{"compound": "gamma-GeSe", "space_group": "P63mc", "system": "Sn substituting for Ge (site 1 of 2), 1 in 16", "method": "hybrid DFT (HSE06)", "remark": "doubtful: it includes the strain energy of another functional's geometry", "substitution energy E_sub [eV]": -0.2}
{"compound": "B₂Ca₃PdPt₆", "space_group": "#12", "system": "substitutional Cu on the Pt site (Cu_Pt), 1-in-18 replacement", "method": "DFT (PBEsol)", "substitution energy E_sub [eV]": 1.0}
{"compound": "InAl3P2As2", "space_group": "P1", "system": "Sb substituting for P (next to 3 Al and 1 In), 1 in 12", "method": "PBEsol+D3(BJ)", "remark": "doubtful: it includes the strain energy of another functional's geometry", "substitution energy E_sub [eV]": 1.0}
{"compound": "pyrite-type GeN₂", "system": "substitutional Cd on the Ge site (Cd_Ge), 1-in-8 replacement", "method": "rMS-RPBEl", "substitution energy E_sub [eV]": 3.7}